r2SCAN+rVV10 predicts that ScAgCrWO<sub>8</sub> in I-4m2, tetragonal (remark: doubtful: it includes the strain energy of another functional's geometry) has a mixing energy relative to ScAgCr<sub>2</sub>O<sub>8</sub> and ScAgW<sub>2</sub>O<sub>8</sub> in the I-4m2 structure of 41.16 meV/atom.
HSE06 hybrid DFT predicts that CdZn<sub>5</sub>Se<sub>3</sub>Te<sub>3</sub> in Cm, monoclinic has a computed largest energy gap near the Fermi level of 1.897 eV and a computed energy of the lowest unoccupied state relative to the highest occupied state of 1.897 eV.